{"formula": "SiGeC2", "sg": "#40", "xc": "DFT-r2SCAN", "remark": "doubtful: the cell and its end members may not have kept one structure", "mixing energy relative to SiC and GeC in the Ama2 structure [meV/atom]": 54.17}